DFT results

* bare TiC(100) against amorphous HfO2 terminated by 6.7 OH per nm², initial uptake of tetrakis(dimethylamido)hafnium with no inhibitor, precursor at 10 Pa: transition-state theory on rev-vdW-DF2//r²SCAN+rVV10 (no better than guessing on published processes) (remark: this method missed its lab check on sticking probabilities; first steps on ideal surfaces, not a film's selectivity; one patch of a glass that a learned potential made; this approach missed its lab check on selectivity; uptake on TiC(100) may be too high) decimal log of the ratio of uptake rates on TiC(100) and on HfO2 at 150 °C 0.0